Formula; Symmetry; System; Method; Remark; Result
SnAu2Ag2; P3m1; fixed In2Au2Sn cell; MS0; doubtful; electronic density of states near the Fermi level (within about 0.2 eV) 0.354 states/eV per atom
AlHf2N; R3m; fixed Hf2InN cell; DFT (r2SCAN); -; "electronic density of states near the Fermi level (within about 0.2 eV) 0.345 states/eV per atom; average Fermi velocity 5.337 10⁵ m/s"
Au2Rh2Ba4CN; I4/mmm; -; OFR2; -; electronic density of states near the Fermi level (within about 0.2 eV) 0.339 states/eV per atom
Sn2RuRhBa; P4/nmm; -; DFT (r2SCAN); doubtful: the k-mesh, or the interpolation on it, may be too coarse; electronic density of states near the Fermi level (within about 0.2 eV) 0.684 states/eV per atom
Ru5Nb4Ta; P2/m; uniaxial strain ε = +2.4% along [001]; DFT (PBEsol); -; "electronic density of states near the Fermi level (within about 0.2 eV) 0.667 states/eV per atom; uniaxial stress (tension positive) 5.778 GPa"
Cs2ZnCl3F2; Amm2; +1% uniaxial strain along [010]; DFT (PBEsol); -; "electronic density of states near the Fermi level (within about 0.2 eV) 0.924 states/eV per atom; energy relative to the unstrained structure 0.067 meV/atom; uniaxial stress (tension positive) 0.133 GPa"
fcc Ir; -; -; PBEsol+SOC; -; "electronic density of states near the Fermi level (within about 0.2 eV) 0.923 states/eV per atom; average Fermi velocity 7.358 10⁵ m/s"
ZnPd5Zr; P4/mmm; -; DFT (LDA); -; electronic density of states near the Fermi level (within about 0.2 eV) 0.532 states/eV per atom
PtCr; Pmma; -; DFT (r2SCAN); "not the ground state; doubtful"; "electronic density of states near the Fermi level (within about 0.2 eV) 0.739 states/eV per atom; average Fermi velocity 3.270 10⁵ m/s; shear modulus (VRH average) 140.6 GPa; Hill-averaged Young's modulus 363.0 GPa; Poisson's ratio (Hill) 0.291; longitudinal sound speed in the polycrystalline material 5.548 km s⁻¹"
CdPd2Y3; P4/mmm; -; optB86b-vdW; -; electronic density of states near the Fermi level (within about 0.2 eV) 0.682 states/eV per atom
Rh7Au; Fm-3m; -; DFT (PBEsol); -; "electronic density of states near the Fermi level (within about 0.2 eV) 1.618 states/eV per atom; shear modulus (VRH average) 136.6 GPa; Hill-averaged Young's modulus 351.7 GPa; stiffness matrix element C11 410.4 GPa; stiffness matrix element C12 209.1 GPa; stiffness matrix element C44 167.5 GPa"
AuSbSe; C2/m; at 2 GPa; BEEF-vdW; -; electronic density of states near the Fermi level (within about 0.2 eV) 0.235 states/eV per atom
PtMo3B4; Pmmm; uniaxial strain ε = +1% along [100]; WC; -; electronic density of states near the Fermi level (within about 0.2 eV) 0.488 states/eV per atom
Al3Au3Zr2Sc; Amm2; under biaxial strain of -1% in the (001) plane; DFT (LDA); -; "electronic density of states near the Fermi level (within about 0.2 eV) 0.392 states/eV per atom; energy relative to the unstrained structure 2.486 meV/atom; average of the two in-plane principal stresses (tension taken as positive) -2.340 GPa"
Ta2GaC MAX phase; P63/mmc; -; WC; -; electronic density of states near the Fermi level (within about 0.2 eV) 0.388 states/eV per atom
PdBa2O2F2; I4/mmm; -; revTPSS; -; electronic density of states near the Fermi level (within about 0.2 eV) 0.507 states/eV per atom
W7Nb; P4/mmm; P = 4 GPa; DFT (LDA); -; electronic density of states near the Fermi level (within about 0.2 eV) 0.383 states/eV per atom
Hf4Fe2IrRh; P4/mmm; -; DFT (r2SCAN); -; "electronic density of states near the Fermi level (within about 0.2 eV) 0.415 states/eV per atom; spin polarization ratio near the Fermi energy 61.63 %; maximum local spin moment 1.619 Bohr magnetons"
AuBaP; I-4m2; fixed SrAuP cell; hybrid DFT (HSE06); -; electronic density of states near the Fermi level (within about 0.2 eV) 0.066 states/eV per atom
In2Ga2PSb3; R-3m; -; hybrid DFT (HSE06); doubtful; electronic density of states near the Fermi level (within about 0.2 eV) 0.405 states/eV per atom
BaCuSeO6; P312; on the lattice of BaCuTeO6; DFT (r2SCAN); -; electronic density of states near the Fermi level (within about 0.2 eV) 0.548 states/eV per atom
Cu2NiIr; C2/m; -; vdW-DF-cx; -; "electronic density of states near the Fermi level (within about 0.2 eV) 1.013 states/eV per atom; average Fermi velocity 2.782 10⁵ m/s"
AlGa2Ni4Lu; R-3m; under biaxial strain of +1% in the (10-10) plane; DFT (PBEsol); -; "electronic density of states near the Fermi level (within about 0.2 eV) 0.493 states/eV per atom; energy relative to the unstrained structure 1.532 meV/atom; average of the two in-plane principal stresses (tension taken as positive) 1.812 GPa"
ZrTi2PtSi4; Pm; +1.6% biaxial strain in the (001) plane; optPBE-vdW; -; electronic density of states near the Fermi level (within about 0.2 eV) 0.533 states/eV per atom